Computed values

PtSrBa3 (R-3m, no. 166), La substituting for Sr (LaSr), 1 in 7 / r²SCAN (remark: doubtful: it includes the strain energy of another functional's geometry) / energy of substitution 1.10 eV